Th diffusion along the Σ3(111)[1-10] symmetric tilt GB in fcc Ir was studied in DFT (PBEsol) (remark: the same calculation in r2SCAN missed its lab check), where its ΔE_sub of Th relative to the most stable Th state there equals 0.00 eV and its energy of the Th–vacancy complex on Ir sites above the most stable Th configuration there equals 0.56 eV.
Th diffusion along the coincidence interface between Ir (111) and the N-terminated (0001) face of WC-type TaN (domain-matched at 16:13 surface unit cells, 13.9° twist, TaN carrying strains of 2.7% and 2.7%) was studied in RPBE (remark: the same calculation in r2SCAN missed its lab check; an idealized interface), where its ΔE_sub of Th relative to the most stable Th state there equals 0.51 eV, its energy of the Th–vacancy complex on Ir sites above the most stable Th configuration there equals 0.00 eV and its energy of interstitial or interstitialcy Th above the most favourable Th configuration there equals 1.12 eV.